First-principles data

[PBEsol (partly with r²SCAN force constants) + T-matrix and Boltzmann transport] monoclinic HfO2 in P21/c, Au on Hf's site, charge -3, Au relaxed off the site, like an interstitial beside a vacancy, no free-carrier scattering, averaged over directions (remark: the same calculation in r2SCAN missed its lab check on dopants that give free carriers; the defect's scattering is probably a little low; the host's anharmonic force constants fit less well than usual): κ_L at room temperature with 1 × 10¹⁷ defects/cm³ = 13.1 W m-1 K-1, lattice thermal conductivity at room temperature for a defect concentration of 1 × 10¹⁸ cm⁻³ = 13.0 W m-1 K-1, lattice thermal conductivity at room temperature for a defect concentration of 1 × 10¹⁹ cm⁻³ = 12.0 W m-1 K-1, k_ph (300 K, defect conc. 1e20 cm⁻³) = 7.95 W m-1 K-1, 300 K lattice thermal conductivity at a defect density of 1E21 cm-3 = 3.49 W m-1 K-1
[HSE06-D3(BJ) on r²SCAN+rVV10 geometries] MoSSe/MoSSe bilayer (AbA BcB, bottom layer S-Mo-Se, top layer Se-Mo-S, both read upward), under a vertical pressure of 4 GPa, sites lettered from the bottom, anions in capitals (remark: not checked against measurements): potential step (top vacuum minus bottom vacuum) = -76.4 mV